Calculated properties

Within r2SCAN+rVV10 shifted to the HSE06 gap, C₁₄H₈ClCrHgNO₃ [#4] is found to have a refractive index at 589 nm (at 27° from c) of 2.01, a refractive index at 589 nm (along b) of 2.03 and a refractive index at 589 nm (at 18° from a) of 2.07.